DFT results

La3Pt2NiZnSn2 [Amm2] by PBEsol → θ_D^el 237.1 K
CaZrAs2O8 [C2/m] by PBEsol → θ_D^el 410.2 K
monoclinic BeGaSiN3 [Cc, monoclinic] by SevenNet-l3i5 (machine-learned potential) → θ_D^el 860.2 K
ZrSe [Cmcm] by PBEsol → θ_D^el 408.4 K
rhombohedral Na2MgCoF6 [R3, rhombohedral] by CAM-B3LYP → θ_D^el 479.6 K
monoclinic Pd5Te [C2/m, monoclinic] by PBEsol → θ_D^el 252.5 K
orthorhombic CaYAgTe3 [Cmcm, orthorhombic] by MACE-MPA-0 (machine-learned potential) → θ_D^el 176.0 K
triclinic BaI4 [P-1, triclinic] by PBEsol → θ_D^el 98.06 K
triclinic Sc5Fe [P-1, triclinic] by r²SCAN → θ_D^el 377.6 K
Co5Ag3 [Cmmm] by PBEsol → θ_D^el 375.9 K
tetragonal ScZrRuGa [P4mm, tetragonal] by PBEsol → θ_D^el 366.5 K
tetragonal Pt4NiAu [P4/mmm, tetragonal] by PBEsol → θ_D^el 255.3 K
orthorhombic Cd2Hg2SSe3 [Amm2, orthorhombic] by r²SCAN → θ_D^el 164.5 K
tetragonal Mg2SeS [P-4m2, tetragonal] by r²SCAN → θ_D^el 309.2 K
rhombohedral Cs2RbK2LiBi2 [R3m, rhombohedral] by r²SCAN → θ_D^el 113.4 K
monoclinic YSc2Al3N6 [P2/m, monoclinic] by PET-MAD-S 1.6 (machine-learned potential) → θ_D^el 833.9 K